* BaPtF6 [R-3m], (11-20) surface, ending in 2 F over BaPtF2, from the bulk band edges: DFT-r2SCAN E$_{vac}$ − E$_{VBM}$ 8.09 eV
* (100) NaCl-type MnTe surface, MnTe termination above MnTe: r²SCAN+rVV10 γ$_{surf}$ 0.45 J/m^2
* Y$_{8}$C$_{3}$N [R$\bar{3}$m]: r²SCAN+rVV10 E$_{form}$ -0.65 eV/atom
* corundum Al$_{2}$O$_{3}$, W interstitial migration, 2+ charge state, unpaired electrons: 2: DFT-HSE06 (remark: 1 of the search's elastic bands or relaxations gave no result, which could hide a lower path; this method missed its lab check) [0 0 1] migration barrier 3.86 eV
* ZnInGaO$_{4}$ [R3m], Er atom occupying an In lattice site, at the defect's most favorable μ limit: r²SCAN with HSE06 band edges (remark: further charges may be stable) ΔH$_{f}$ (E$_{F}$ = E$_{VBM}$ + E$_{g}$/2) 0.40 eV
* (100) BiO$_{2}$ surface [C2/c], half a layer of Bi termination above O, from the bulk band edges: DFT-r2SCAN E$_{vac}$ − E$_{CBM}$ 4.08 eV
* (110) α′-Ag$_{3}$In surface [Pm$\bar{3}$m], half a layer of AgIn termination above 2 Ag: DFT-r2SCAN vacuum work function 4.34 eV
* W$_{2}$O$_{3}$(PO$_{4}$)$_{2}$ [Pnma], N atom occupying an O lattice site, 4c position, (x, y, z) = (0.49, 0.25, 0.11), growth chemical potentials minimizing the defect's E$_{form}$: r²SCAN with HSE06 band edges (remark: further charges may be stable) ΔH$_{f}$ (E$_{F}$ = E$_{VBM}$ + E$_{g}$/2) 3.62 eV